DFT results

Within GGA-PBEsol, CaNb2O4 (Pbcm) is found to have a volumetric mass density of 5.56 g cm⁻³ and an E_hull (compound itself excluded from the hull) of 17 meV/atom.
Within r²SCAN, MgZnIn2N2S2 (Pca21) is found to have a volumetric mass density of 4.76 g cm⁻³, an E_hull (compound itself excluded from the hull) of 44 meV/atom and a cohesion energy of 3.60 eV atom⁻¹.
When Sc2O3 (Ia-3) is measured, the cohesive energy is 7.07 eV per atom (heats of formation). When Sc2O3 (cubic, Ia-3) is measured, the density is 3.86 g/cm³. Sc2O3 (R-3c) was studied in r²SCAN, where its volumetric mass density equals 3.92 g cm⁻³, its E_hull (compound itself excluded from the hull) equals 37 meV/atom and its cohesion energy equals 7.14 eV atom⁻¹.
Zr2BeB3 (P6/mmm) was studied in r²SCAN, where its volumetric mass density equals 5.65 g cm⁻³, its E_hull (compound itself excluded from the hull) equals 2 meV/atom, its cohesion energy equals 6.49 eV atom⁻¹ and its total density of states (TDOS) at E_F equals 0.22 per eV per atom.
Sc3CuO (Pm-3m) was studied in r²SCAN, where its volumetric mass density equals 4.41 g cm⁻³, its E_hull (compound itself excluded from the hull) equals 106 meV/atom, its cohesion energy equals 5.14 eV atom⁻¹ and its total density of states (TDOS) at E_F equals 0.75 per eV per atom.
YIr2Si2 (I4/mmm) was studied in r²SCAN, where its volumetric mass density equals 10.73 g cm⁻³, its E_hull (compound itself excluded from the hull) equals -95 meV/atom, its cohesion energy equals 6.72 eV atom⁻¹ and its total density of states (TDOS) at E_F equals 0.35 per eV per atom.
Hf3In (Pm-3m) was studied in r²SCAN, where its volumetric mass density equals 12.56 g cm⁻³, its E_hull (compound itself excluded from the hull) equals -19 meV/atom, its cohesion energy equals 5.56 eV atom⁻¹ and its total density of states (TDOS) at E_F equals 0.74 per eV per atom.
Al5TiO9 (P-1) was studied in r²SCAN, where its volumetric mass density equals 4.09 g cm⁻³, its E_hull (compound itself excluded from the hull) equals 22 meV/atom and its cohesion energy equals 6.48 eV atom⁻¹.
Within r²SCAN, Y4HfC9 (I4/mmm) is found to have a volumetric mass density of 5.60 g cm⁻³, an E_hull (compound itself excluded from the hull) of 159 meV/atom, a cohesion energy of 6.88 eV atom⁻¹ and a total density of states (TDOS) at E_F of 0.26 per eV per atom.
Within r²SCAN+rVV10, TaTe (P-6m2) is found to have a volumetric mass density of 12.11 g cm⁻³, an E_hull (compound itself excluded from the hull) of 520 meV/atom, a cohesion energy of 5.26 eV atom⁻¹ and a total density of states (TDOS) at E_F of 0.65 per eV per atom.
Within r²SCAN, Hf6NiAlSb (I4cm) is found to have a volumetric mass density of 11.78 g cm⁻³, an E_hull (compound itself excluded from the hull) of 73 meV/atom, a cohesion energy of 5.83 eV atom⁻¹ and a total density of states (TDOS) at E_F of 0.97 per eV per atom.
Ta8CoSi3 (P422) was studied in r²SCAN, where its volumetric mass density equals 13.84 g cm⁻³, its E_hull (compound itself excluded from the hull) equals -13 meV/atom, its cohesion energy equals 7.40 eV atom⁻¹ and its total density of states (TDOS) at E_F equals 0.75 per eV per atom.
Within r²SCAN, Ca2HfZrO6 (P4_2/n) is found to have a volumetric mass density of 5.71 g cm⁻³, an E_hull (compound itself excluded from the hull) of 30 meV/atom and a cohesion energy of 6.92 eV atom⁻¹.
Within r²SCAN, K3Mo4O12 (Im-3m) is found to have a volumetric mass density of 4.91 g cm⁻³, an E_hull (compound itself excluded from the hull) of 26 meV/atom, a cohesion energy of 5.31 eV atom⁻¹ and a total density of states (TDOS) at E_F of 0.19 per eV per atom.
Within r²SCAN, CsK2YNb2O8 (P3m1) is found to have a volumetric mass density of 3.87 g cm⁻³, an E_hull (compound itself excluded from the hull) of 50 meV/atom and a cohesion energy of 5.82 eV atom⁻¹.
Within r²SCAN, PdAlO2 (R-3m) is found to have a volumetric mass density of 6.63 g cm⁻³, an E_hull (compound itself excluded from the hull) of -11 meV/atom, a cohesion energy of 5.57 eV atom⁻¹ and a total density of states (TDOS) at E_F of 0.11 per eV per atom.
Within r²SCAN, Ti6SnN3 (P6_3/mmc) is found to have a volumetric mass density of 5.64 g cm⁻³, an E_hull (compound itself excluded from the hull) of 111 meV/atom, a cohesion energy of 5.84 eV atom⁻¹ and a total density of states (TDOS) at E_F of 0.49 per eV per atom.
Sr7In3O2 (Cmmm) was studied in r²SCAN, where its volumetric mass density equals 4.80 g cm⁻³, its E_hull (compound itself excluded from the hull) equals 6 meV/atom, its cohesion energy equals 3.43 eV atom⁻¹ and its total density of states (TDOS) at E_F equals 0.32 per eV per atom.
Within r²SCAN, Ca2BeN2 (I4/mmm) is found to have a volumetric mass density of 2.69 g cm⁻³, an E_hull (compound itself excluded from the hull) of -31 meV/atom and a cohesion energy of 4.65 eV atom⁻¹.
Ta4Co5Si3 (Amm2) was studied in r²SCAN, where its volumetric mass density equals 12.09 g cm⁻³, its E_hull (compound itself excluded from the hull) equals 48 meV/atom, its cohesion energy equals 6.28 eV atom⁻¹ and its total density of states (TDOS) at E_F equals 0.66 per eV per atom.
Within r²SCAN, TiNb3V8B8C4 (Cmmm) is found to have a volumetric mass density of 6.13 g cm⁻³, a cohesion energy of 6.71 eV atom⁻¹ and a total density of states (TDOS) at E_F of 0.495 per eV per atom.
When ErIr3B2 (C2/m) is measured, the density is 16.16 g/cm³ (calculated from unit cell, X-ray diffraction). ErIr3B2 (P6/mmm) was studied in r²SCAN, where its volumetric mass density equals 16.01 g cm⁻³, its E_hull (compound itself excluded from the hull) equals 5 meV/atom and its total density of states (TDOS) at E_F equals 0.28 per eV per atom.
In the lab, FeB (orthorhombic, Pnma) shows a density of 6.73 g/cm³. FeB (iron monoboride) (I4_1/amd) was studied in r²SCAN, where its volumetric mass density equals 6.78 g cm⁻³, its E_hull (compound itself excluded from the hull) equals 8 meV/atom, its cohesion energy equals 5.69 eV atom⁻¹ and its total density of states (TDOS) at E_F equals 0.42 per eV per atom.
Mg4As2O9 (P-3c1) was studied in r²SCAN, where its volumetric mass density equals 4.43 g cm⁻³, its E_hull (compound itself excluded from the hull) equals 70 meV/atom and its cohesion energy equals 4.81 eV atom⁻¹.